Computed values

Calculations on MgGaSe2I in P2/m with DFT-PBEsol yield a volume per atom of 27.2 Å3/atom.